Formula, Space group, System, Method, Remark, Result
orthorhombic CdHgTe3Zn(100) slab, "Imm2, orthorhombic", 4.5 Å thick, DFT-PBEsol, -, electron affinity 3.6 eV
monoclinic Ba2Ge4Ni5(100) slab, "C2/m, monoclinic", 16.2 Å thick, WC, doubtful: it includes the strain energy of another functional's geometry, surface energy 1.2 J/m2